crystal	symmetry	case	functional	remark	result
Si (elemental silicon)	-	S–Pt defect pair (SSi–PtSi), charge +1, spin 1/2, about C1 symmetry, nucleus: S with 3 Si at 2.33 Å and 1 Pt at 2.45 Å, part of the defect, 2.45 Å from the atom with the most spin	DD-PBE0 on HSE06 geometries	-	³³S nuclear quadrupole coupling constant 15.5 MHz; atomic spin population (Voronoi partitioning) 0.022 electrons
bond scission of adsorbed CHCHCCH(O)CH2CH2CCH that gives CHCHCCH(O)CH2CH2CC* and H* on rhodium (100)	-	-	r²SCAN+rVV10//rev-vdW-DF2	the same calculation in rev-vdW-DF2 missed its lab check	Ea from the adsorbed reactant 0.68 eV
nitrogen loss from adsorbed HfNBr (HfNBr* → HfBr* + N*) on the Hf/N-terminated HfN(100) slab	-	-	optB88-vdW//rev-vdW-DF2	the same calculation in rev-vdW-DF2 missed its lab check	Ea from the adsorbed reactant 3.29 eV
one carbon atom introduced into the amorphous Ti47N33O20 structure	-	single model cell, deepest site, distances to Ti of 2.04, 2.08, 2.11, 2.13, 2.18, 2.29 Å, excluding zero-point vibrations	RPBE on rescaled r²SCAN geometries	not checked against measurements; a site's energy may be too low, if the glass itself settled; a most stable site has a host atom moved to another place, and a lower one may have been missed; a learned potential made the glass	solution energy at the most stable site per atom, relative to diamond -0.80 eV
polar orthorhombic (Pca21) HfO2 with Y on 6.25% of the cation sites and compensating vacancies on 1.56% of the O sites	-	(001) film at +1% biaxial strain, one quasi-random Hf30Y2O63 cell, uniform polarization reversal through the tetragonal structure	HSE06 on r²SCAN+rVV10 geometries	not checked against measurements; the tetragonal structure is no minimum here, so the path may pass by others	energy barrier for polarization reversal 68.0 meV per formula unit
amorphous InGaZnO4 (cooled at 270 K/ps)	-	O atom (neighbours Ga at 1.84 Å (which has 4 O), Zn at 1.86 Å (4 O), Zn at 1.94 Å (4 O); 2.43 Å from the defect) at an O vacancy with one H 2.1 Å away (charge -1; as H on metal; the missing O was bonded to 1 Ga and 3 Zn; the metals nearest to the vacant site are Ga at 1.7 Å, Zn at 1.8 Å, Zn at 2.0 Å, Zn at 2.6 Å and Zn at 2.7 Å)	LAK ΔSCF on r²SCAN geometries	not checked against measurements; a learned potential made the glass; it may ionize in a larger cell; metals trap two of the electrons, and in HSE06 such forms are almost never as stable as charge +1; includes a lasting rearrangement of the glass; without the cell's charged background, about 0.2 eV higher per unit of positive charge	XPS chemical shift ΔEb of the O 1s level relative to its mean in the defect-free film -0.22 eV
Si–N bond cleavage by aqueous HF2⁻ in the silicon nitride cluster model Si(OH)3-NH2	-	etchant 1 mol dm⁻³, 1 additional explicit solvent water, associative mechanism	LC-ωPBE-D3(BJ)/SMD//B3LYP-D4	this method missed its lab check; the change with temperature is unreliable; with so few waters the barrier may be far off; ωB97M-V's Si-N barriers are far below those from measured etch rates	log10 of the Eyring rate constant per bond (s⁻¹) at 80 °C and 1 M etchant 3.0
ZrSi2 (zirconium disilicide)	Cmcm	Rh at the Si position (RhSi), lowest-energy inequivalent site, rich limits bounded by the elemental phases or spontaneous vacancy formation, competing compounds not considered	RPBE on r²SCAN geometries	not checked against measurements	dissolution energy of Rh from bulk Rh (Zr-rich) -1.28 eV; dissolution energy of Rh from bulk Rh (Si-rich) -0.45 eV
PtAl2	Fm-3m	O migration by the interstitial mechanism, under 1 bar each of H2O and H2, as if the solution stayed dilute and no compound formed	PBEsol + harmonic transition-state theory on rescaled r²SCAN geometries and vibrations	not checked against measurements; the lowest interstitial has a host atom off its site, which may take a high barrier to reach; in the undisturbed crystal it would dissolve less, bind to vacancies more strongly and perhaps move faster; reaching this path from the most stable site may cost more	common logarithm of the permeability coefficient in atoms per metre per second at 100 °C 6.2
chlorinated monoclinic HfO2(-111), with 9.2 Cl per nm²	-	reaction Hf(acnac)2* + 2 Cl* → Hf vacancy + HfCl2(acnac)2(g) (acnac = 4-iminopent-2-en-2-olate) at a top Hf atom (originally bonded to 4 O and 3 Cl), 1.31 nm² cell	rev-vdW-DF2//r²SCAN+rVV10	not checked against measurements; includes the strain of a crowded layer; may include a rearrangement of the surface	energy to desorb the etch product 1.82 eV
N dopant at the O site of amorphous In-Ga-O with cation ratio In:Ga = 1:5	-	-	DD-PBE0	a learned potential made the glass; not checked against measurements, and a related check on crystals missed; the sites that gave a value needn't be typical	site-to-site standard deviation of the oxygen vacancy filling energy (from ½N2, charge +2 → -1, EF at the conduction band minimum) 1.18 eV
ordered Hf0.5Zr0.5O2	Pc	La–Al defect pair (LaHf–AlHf), polar orthorhombic phase, Hf and Zr in alternate (001) planes, charge -2, atom: O with 2 Zr at 2.02 to 2.19 Å and 1 Hf at 2.05 Å, 2.9 Å from the defect	PBEsol ΔSCF on r²SCAN geometries	such values missed their lab check	O 1s core-level shift relative to the same site in the perfect crystal -1.03 eV; O 1s binding energy minus its site-averaged value in the defect-free lattice -0.80 eV
p(2×2) asymmetric-dimer phase of clean Si0.5Ge0.5(100)	-	surface Si atom (bonded to 3 Ge, and to C of the adsorbate; 0.4 Å below the adsorbate-free surface's top heavy atom) beside reacted AlMe2(OiPr) (split into C4H10AlO (on Ge and Si) and CH3 (on Si)), coverage 0.82 × 10¹⁴ cm⁻²	HSE06 ΔSCF on r²SCAN+rVV10 geometries	its lab check passed, but had no case like this; one random arrangement of the alloy; other products may be lower	binding energy Eb of the silicon 2p3/2 level with respect to the vacuum level of the surface without adsorbates (calibrated to one measured line) 104.43 eV; binding energy offset of the silicon 2p3/2 photoemission peak from the substrate's own peak 0.21 eV
α-cristobalite SiO2(101) with 4.9 single silanols per nm²	-	reaction O-GaEt2* + N2H4 → O-GaEt(NHNH2)* + C2H6 (co-reactant's ligand exchange; following O-H* + GaEt3 → O-GaEt2* + C2H6; the grafted Ga is bonded to one O and one OH of the surface), 1.63 nm² cell	r²SCAN+rVV10	includes a rearrangement of the surface	ZPE(adsorbed pre-reaction complex) − ZPE(separated reactants) 0.06 eV
wurtzite-phase Al0.67Sc0.33N(0001) layer between two molybdenum (110) contacts held at the same potential	-	8 cation planes thick, ordered alloy with zigzag chains of the rarer cation, bcc Mo strained to fit the film, abrupt single-domain model, with 1/3 N removed for each outermost cation at its top interface, at the bottom electrode	PBEsol on r²SCAN+rVV10 geometries	the same calculation in r2SCAN+rVV10 missed its lab check; includes any change in the interface's bonding	change in electron Schottky barrier height on polarization reversal (P away from minus toward the electrode) -0.35 eV
gas-phase dissociation Mo(NtBu)Br → MoBr + NtBu	-	-	CCSD(T)//ωB97X-D3(BJ)	not checked against measurements; a large triples correction	BDE(0 K) 4.94 eV
SiH2I on Ni/Si-terminated NiSi(111) with 7.8 preadsorbed Ni atoms/nm²	-	slab area 1.16 × 10⁻¹⁴ cm² per cell	rev-vdW-DF2	this method missed its lab check on clean surfaces; a bond is so stretched that an adsorbate may be little more than its pieces	reaction energy to form it from the gases SiH4, HI and H2 -3.22 eV; ΔE_ads relative to the clean surface (positive = weaker adsorption) -1.39 eV
amorphous indium gallium zinc oxide with an atomic ratio of In:Ga:Zn = 5:1:3	-	O atom (neighbours Zn at 1.96 Å (which has 3 O), Zn at 2.05 Å (5 O), In at 2.13 Å (6 O), In at 2.28 Å (5 O); 2.53 Å from the defect) at an O vacancy with one H 3.0 Å away (charge -1; as H on metal; the missing O was bonded to 1 Ga and 2 Zn; the metals nearest to the vacant site are Ga at 1.6 Å, Zn at 1.7 Å, Zn at 2.0 Å, Zn at 3.0 Å and Zn at 3.2 Å)	r2SCAN	not checked against measurements; a learned potential made the glass; it may ionize in a larger cell; metals trap two of the electrons, and in HSE06 such forms are almost never as stable as charge +1; without the cell's charged background, about 0.2 eV higher per unit of positive charge; with the core hole its sign may differ	initial-state chemical shift of the O 1s binding energy from its mean in the defect-free film -0.45 eV; initial-state contribution to the O 1s binding energy shift, referenced to the same atom with no defect present -0.70 eV
rutile tin(IV) oxide	-	Bi at the Sn position (BiSn), lowest formation energy configuration for each q	r2SCAN	the supercell may bias an open shell's anisotropy; not checked against measurements	lowest principal elastic dipole moment at charge 0 (positive sign: defect expands the lattice) 10.1 eV; middle principal value of the elastic dipole tensor Pij at q = 0 (positive = expands the crystal) 11.9 eV; largest principal value of the elastic dipole tensor in charge state 0 (positive for lattice expansion) 15.5 eV
bare θ-TaN(0001), ending in Ta	-	N atom (in C4H12NSi; bonded to 2 C and Si, and to Ta of the surface) of reacted SiMe2(NMe2)2 (split into C4H12NSi (on Ta) and C2H6N (on Ta)), coverage 1.12 × 10¹⁴ cm⁻²	r²SCAN+rVV10	the surface is metastable, as it has a lower form; other products may be lower	shortest N–C bond length 1.46 Å; maximum N–C bond length 1.47 Å; interatomic distance between bonded N and Si atoms 1.85 Å; N–Ta(surf) bond length 2.30 Å; height h above the top non-H atom of the adsorbate-free slab 2.4 Å
clean Ir(111) surface	-	W atom (bonded to 6 Cl, and to Ir of the surface) of intact adsorbed WCl6, coverage 0.98 × 10¹⁴ cm⁻²	r²SCAN ΔSCF on r²SCAN+rVV10 geometries	its lab check passed, but had no case like this; its calibration, in a metal, may not carry over; at best metastable, as a reacted form is lower; less sure for a transition metal in a compound	W 4f7/2 BE (vs. EF, one-point calibration to experiment) 33.15 eV
Ni3Si	Pm-3m	Zn migration by the vacancy mechanism, on Ni's site, paired with a vacancy of Ni	optB86b-vdW on r²SCAN geometries	the same calculation in r2SCAN missed its lab check; an upper bound	Ea for diffusion at constant cv 0.83 eV
a-SiOCN containing 11 at.% H (Si40O40N18C10H14 cell)	-	reaction Si-N + H2S → Si-SH + H-N of one molecule with one Si-N bond, single representative site, d(Si–N) = 1.74 Å, attacked Si coordination: 2 O + 2 N, leaving N coordination: 3 Si, ∠Si–N–Si = 107° and 124° to the breaking bond	r²SCAN+rVV10	the glass is a bond-switching model	ZPVE contribution to the reactant-complex energy (w.r.t. the infinitely separated molecule and glass) 0.05 eV; ZPE(products) − ZPE(free reactant molecule) − ZPE(empty glass) 0.20 eV
hexagonal boron nitride	-	Si–O defect pair (SiB–ON), at the measured lattice, charge +1, spin 1/2, about Cs symmetry, nucleus: B with 3 N at 1.44 to 1.45 Å, 3.21 Å from the atom with the most spin, mean of 2 alike	r²SCAN on HSE06 geometries	-	¹¹B quadrupolar coupling constant CQ 3.73 MHz; atomic spin population (Voronoi partitioning) 0.006 electrons
gas-phase dissociative electron attachment e⁻ + Cu(NEt2) → Cu⁻ + NEt2	-	-	CCSD(T)//ωB97X-D3(BJ)	not checked against measurements	reaction threshold energy from thermochemistry at 0 K 1.01 eV
amorphous HfO2 on an amorphous SiO2 substrate	-	O atom (bonded to 1 H at 0.97 Å and 2 Hf at 2.13 to 2.23 Å; bonded to the added H; 2.2 Å into the amorphous HfO2 from the interface) at interstitial H (charge +1; 1.3 Å into the amorphous HfO2 from the interface) in a stack	PBEsol ΔSCF on HSE06 geometries	atoms' shifts narrowly missed their lab check; one small model of the interface; includes a wider rearrangement of the stack	O 1s BE shift vs. the same atom without the defect 1.95 eV; initial-state contribution to the O 1s core-level shift relative to the same atom without the defect 1.05 eV; final-state (screening) contribution to the O 1s binding energy shift relative to the same atom in the defect-free structure 0.90 eV
missing O atom near the interface of a Si4O5N2 film on Si(001)	-	0.8 Å into the amorphous Si4O5N2 from interface 1, total charge 0, reaction: among the atoms of Si-Si + HF, a step that breaks F-H and forms Si-F and Si-H	HISS	one path at one site in one model; an end point may not be fully relaxed; may include a change elsewhere in the stack; the products have a lower arrangement; not checked against measurements	total-energy change from initial to final state -3.33 eV
Hf(NMe2)4 adsorbed on InP(100)-(2×2), ending in P dimers with one H each	-	intact molecule, surface coverage 0.72 nm^-2	rev-vdW-DF2//r²SCAN+rVV10	not checked against measurements	E_ads (negative for stable adsorption) -0.87 eV
amorphous In-Zn-O with In:Zn = 1:5	-	O atom (bonded to 5 Zn; to 4 Zn without the defect; 2.98 Å from the defect) at an O vacancy (charge +2; the missing O was bonded to 4 Zn; nearest metals Zn at 2.1 Å, Zn at 2.4 Å, Zn at 2.5 Å, Zn at 3.1 Å and Zn at 3.2 Å)	r2SCAN	such values missed their lab check; a learned potential made the glass; includes a lasting rearrangement of the glass	¹⁷O QCC (C_Q) -1.26 MHz; quadrupolar asymmetry parameter ηQ 0.83
O vacancy with added F near the interface of amorphous SiO2 on β-Ga2O3(-201)	-	distance into β-Ga2O3 from interface 1: 1.0 Å	HISS	one site in one model; not checked against measurements	binding energy Eb referenced to an isolated F atom, positive for a bound state, with the defect charge unchanged at +1 6.46 eV; binding energy Eb referenced to an isolated F atom, positive for a bound state, with the defect charge unchanged at 0 4.56 eV; binding energy (positive if bound) relative to a free F atom (Fermi level at the VBM of β-Ga2O3) 3.18 eV; binding energy (positive if bound) relative to a free F atom (Fermi level at mid-gap of β-Ga2O3) 5.85 eV; binding energy (positive if bound) relative to a free F atom (Fermi level at the CBM of β-Ga2O3) 4.67 eV
Hf0.5Zr0.5O2/SiO2 bilayer on (001) silicon	-	Si atom (bonded to 3 O at 1.62 to 1.66 Å and 1 Si at 2.49 Å; 1.5 Å from the defect's centre; 0.5 Å into the amorphous SiO2 from the SiO2/Hf0.5Zr0.5O2 interface nearest the channel's lower face) at an O vacancy (charge 0; 1.7 Å into the amorphous SiO2 from the SiO2/Hf0.5Zr0.5O2 interface nearest the channel's lower face) in a stack	HSE06 ΔSCF	atoms' shifts narrowly missed their lab check; one small model of the interface; the frozen core made Si's shifts 12% too large in test molecules	Si 2p BE shift vs. the same atom without the defect -0.78 eV
As vacancy in the interface region of Al2O3 on As-terminated GaAs(001)	-	GaAs side of interface 1 (upper As-terminated (001) face, against Al2O3), 0.7 Å deep, coordinated by 2 Al + 2 Ga	HSE06	one site in one model; one charge is only metastable; the defect moves or rebonds away from this site; includes a wider rearrangement of the stack; this method missed its lab check	energy of the +1/0 transition level relative to the valence-band edge of GaAs -0.01 eV; Ec − E(+1/0), GaAs 1.26 eV; Fermi level above the amorphous Al2O3 VBM at which charge states +1 and 0 have equal formation energy 3.97 eV; E_CBM(a-Al2O3) − ε(+1/0) 1.47 eV